Calculated properties

## Cs3Sr2PuO6 (C2/m)
r2SCAN shifted to the HSE06 gap results
principal refractive index at 589 nm (axis nearly normal to the ab plane): 1.88
n (λ = 589 nm, E at 3° to a): 1.91
refractive index at 589 nm for light polarized along b: 1.92

## CaSn (Cmcm, no. 63)
r2SCAN meta-GGA results
optical reflectivity R at 450 nm: 45 %
optical reflectivity R at 550 nm: 49 %
optical reflectivity R at 633 nm: 51 %
optical reflectivity R at 650 nm: 51 %

## Ba₃Bi₂RuO₉ (P1̄, no. 2)
r2SCAN meta-GGA results
conduction-band effective mass at 8° to the b direction: 0.39 mₑ
conduction-band effective mass 9° off the bc-plane normal: 1.2 mₑ
effective mass of electrons at an angle of 22° to the crystallographic c axis: 4.2 mₑ

## Rb₅NbO₄F₂ (Amm2, no. 38)
r2SCAN meta-GGA results
formation energy relative to the convex hull: 18 meV per atom
cohesive energy (E_coh): 4.45 eV atom⁻¹
ρ: 3.79 g/cc